DFT results

Within r²SCAN+rVV10, Heusler Ba2HgSn is found to have a shear modulus of elasticity of 20 GPa and a Young's modulus of elasticity of 49 GPa.
Zr2TiB2 [No. 127] was studied in r²SCAN, where its shear modulus of elasticity equals 111 GPa and its Young's modulus of elasticity equals 271 GPa.